We ran DFT-r2SCAN on Nb3SnO8 (space group P2) and found that its volume is 12.8 Å³ per atom.
We ran AM05 on monoclinic lanthanum monosilicate (space group C2/c) (+3% biaxial strain in the (001) plane) and found that its electron effective mass is 0.69 electron masses.
When CoGe2 (space group P42/mnm) (+3% biaxial strain in the (001) plane, other dimensions held) is calculated with AM05, the density of states within about 0.2 eV of the Fermi level is 0.595 states/eV per atom, the energy relative to the unstrained cell is 25.05 meV/atom and the mean in-plane stress, positive in tension is 7.748 GPa.
We ran DFT-PBEsol on monoclinic Al6Ti (space group C2/m) and found that its volume is 16.2 Å³ per atom.
We ran DFT-PBEsol on tetragonal Pt2Ti5Ta (space group P-4m2) and found that its calculated band gap is 0.00 eV.
We ran QSGW on trigonal GaSF (space group P3m1) (at 2 GPa) and found that its calculated band gap is 6.21 eV.
When MnInGe (space group I4mm) is calculated with DFT-r2SCAN, the volume is 18.9 Å³ per atom.
When orthorhombic NiFe6Mn (space group Pmm2) is calculated with PET-OMat-S (machine-learned potential) (remark: without LO-TO splitting), the highest zone-center phonon is 304 cm⁻¹.
We ran TPSS on trigonal Hg4S2SeTe (space group P3m1) and found that its calculated band gap is 0.00 eV.
When hexagonal HfSSe (space group P6_3mc) is calculated with DD-RSH-CAM, the calculated smallest direct gap is 2.341 eV.
When NaInAs (space group C2/m) is calculated with DFT-PBEsol, the mean distance from the Na site to its 3 nearest neighbours is 3.044 Å.
When LaAuAl (space group C2/m) is calculated with r2SCAN+rVV10 (remark: doubtful: it includes the strain energy of another functional's geometry), the formation energy is -0.69 eV per atom.
We ran DFT-HSE06 on orthorhombic Ru6WSi5 (space group Cmmm) and found that its calculated band gap is 0.00 eV.
We ran PBEsol+U on rhombohedral ULiO3 (space group R-3c) and found that its volume is 13.1 Å³ per atom.
We ran DFT-r2SCAN on orthorhombic RuPt5 (space group Cmmm) and found that its density is 19.82 g/cm³, its mean distance to the nearest neighbour is 2.745 Å, its lattice constant a is 3.899 Å, its lattice constant b is 11.82 Å, its lattice constant c is 3.912 Å and its mean distance from the Ru site to its 12 nearest neighbours is 2.752 Å.
When YSc6InN8 (space group C2/m) is calculated with DFT (LDA) (remark: doubtful: it includes the strain energy of another functional's geometry), the formation energy is -1.95 eV per atom.